Calculated properties

Task: estimate the DD-PBE0 on HSE06 geometries result for Al_Ti-Y_Ti in anatase (TiO2) (charge -1, spin 1/2, about Cs symmetry, nucleus: Y with 6 O at 2.12 to 2.34 Å, part of the defect, 2.34 Å from the atom with the most spin) (remark: this charge is never the stable one; the isotropic part lacks core polarization).
Answer: ⁸⁹Y isotropic hyperfine coupling constant 4.76 MHz and anisotropic ⁸⁹Y hyperfine parameter b (A∥ = a + 2b) -0.48 MHz

Task: estimate the PBEsol (partly with r²SCAN force constants) + T-matrix and Boltzmann transport result for Br on C's site in 3C-SiC (F-43m) (charge +1, no free-carrier scattering, 1e20 defects/cm³) (remark: the same calculation in r2SCAN missed its lab check on dopants that give free carriers; the defect's scattering is probably a little low; may not be converged in the phonon mesh; from a small supercell, whose images affect the defect strongly).
Answer: lattice thermal conductivity κL at 200 K 254 W m⁻¹ K⁻¹, lattice thermal conductivity κL at 400 K 146 W m⁻¹ K⁻¹ and lattice thermal conductivity κL at 600 K 105 W m⁻¹ K⁻¹

Task: estimate the HISS result for Cl_C in cubic diamond (C) (total spin moment of 3 μB in the 0 charge state and 2 μB in the -1 charge state) (remark: the spin is unsure; such values missed their lab check).
Answer: relaxation energy in charge state 0, from the equilibrium geometry of charge state -1 0.47 eV, Huang–Rhys S of the final charge state 0 after a vertical transition at the geometry of charge state -1 8.3, effective vibrational energy ħΩ of the charge 0 state along the 0/-1 configuration coordinate 58 meV, relaxation energy in charge state -1, from the equilibrium geometry of charge state 0 0.51 eV, Huang–Rhys S of the final charge state -1 after a vertical transition at the geometry of charge state 0 7.9 and effective vibrational energy ħΩ of the charge -1 state along the 0/-1 configuration coordinate 64 meV

Q: What does TASK on r²SCAN geometries give for rutile GeO2 (P42/mnm) doped with H on 2.08% of the O sites (1.5×10²¹ cm⁻³) (periodically doped with neutral impurities, r2SCAN cell parameters from before doping, excluding SOC) (remark: not checked against measurements; one dopant per cell can't show mixed charge states; dopant states pin the Fermi level, so the carrier count is an estimate)?
A: The number of conduction-band electrons per donor is 0.36.

Task: estimate the r²SCAN result for B-segregated Ru(0001)/α-quartz SiO2(0001) coincidence interface, O-terminated (A = 0.82 nm² per solute, coincidence lattice of 13:4 surface meshes, azimuthal rotation 13.9°, SiO2 strained by -0.9% and -0.9%) (remark: this method missed its lab check; an idealized interface, with no sites tried inside the SiO2; may depend strongly on the coverage; the fracture surfaces are metastable; the bare oxygen-rich face may have a lower form).
Answer: Δ(2γ_int) per solute atom in the Rice-Wang model, solute on the Ru fracture surface (negative = embrittling) 1.94 eV and W_sep(segregated) − W_sep(clean), solute on the Ru free surface 0.38 J/m2

Q: What does DD-PBE0 on HSE06 geometries give for Sc on Hf's site next to Ti on Hf's site in monoclinic HfO2 (P21/c) (charge 0, spin 1/2, about C1 symmetry, nucleus: Hf with 7 O at 2.03 to 2.22 Å, 2.15 Å from the atom with the most spin) (remark: a lower, rearranged state exists)?
A: The spin density integrated over the atom's Voronoi cell is -0.012 electrons.

Q: What does optB88-vdW//rev-vdW-DF2 give for the reaction Ti(N(CH3)2)2Cl2* → Ti(N(CH3)2)2Cl* + Cl* on Al-terminated Al3Ti(110) precovered with 8.6 Cl per nm² (slab cell with a surface area of 1.4 nm²) (remark: the same calculation in rev-vdW-DF2 missed its lab check on clean surfaces' barriers; the surface itself rearranges; the layer rearranges into a higher form than its reference, and a lower one may exist; may include a further rebuilding of the surface; the layer is metastable; only an estimate, as no saddle converged; it binds differently on the clean surface)?
A: The ΔEa,app (covered − clean), with gas-phase reference states is 2.53 eV.

Task: estimate the rev-vdW-DF2 result for AlH3(N(CH3)3) adsorbed on Mo(110) precovered with 14.3 Al per nm² (1.12 nm² cell).
Answer: adsorption-induced work function shift Δφ -1.88 eV and harmonic ν_max of the adsorbate 3043 cm-1